Simulation summary

1. MoMn3O6 [R-3]: PBEsol magnetic moment per atom 1.20 μB/atom
2. AlLiSiGeO6 [P2], ε_biax = +0.5% in the (010) plane: r2SCAN conduction-band effective mass 0.52 mₑ
3. RuMo2Nb3 [Cmmm], (001) in-plane biaxial strain of +1.5%, no out-of-plane cell relaxation: r2SCAN DOS within ~0.4 eV of EF 0.559 states/eV per atom, total energy per atom referenced to zero strain 11.86 meV atom⁻¹, mean biaxial stress (tension positive) 7.896 GPa
4. ZnSnS2 [P3m1]: r2SCAN+D3(BJ) volume per atom 23.5 Å^3/atom
5. Sn2H2Cl4 [P2_1/c]: OFR2 calculated minimum direct energy gap 3.378 eV
6. LaNaK2F6 [I4/m], ε_biax = -1.5% in the (001) plane: PBEsol conduction-band effective mass 0.56 mₑ
7. Ti2ZrSr3O9 [P-3m1]: r2SCAN (remark: doubtful: it includes the strain energy of another functional's geometry) formation energy from the elements -3.52 eV per atom
8. gadolinium cuprate (Gd2CuO4) [I4/mmm], ε = -2.4% along [100], all other strain components zero: r2SCAN DOS within ~0.2 eV of EF 0.095 states/eV per atom, spin polarization near the Fermi level -5.40 %, maximum site-projected spin moment 6.744 μB
9. VNb3 [Cmcm]: MS1 calculated energy band gap 0.00 eV
10. Ca3BaO4 [Cmmm], P = 4.5 GPa: LDA volume per atom 14.4 Å^3/atom
11. TiTa2Ge6 [C222]: PBEsol volume per atom 15.7 Å^3/atom
12. C4H6N4O3Se2 [P-1]: rVV10 volume per atom 11.3 Å^3/atom